Calculations on one adsorbed Ta atom on a (0001)-oriented Ti substrate compressed by 3% along both in-plane directions with DFT (PBEsol) (remark: the program warned about an electronic state; the clean slab's structure differs between functionals) yield a distance to the nearest Ti atom (at the easiest hop's saddle) of 2.34 Å, a height above the clean surface's outermost atom (at the easiest hop's saddle) of 1.39 Å and a magnitude of its Hirshfeld spin moment (at the easiest hop's saddle) of 0.08 μB.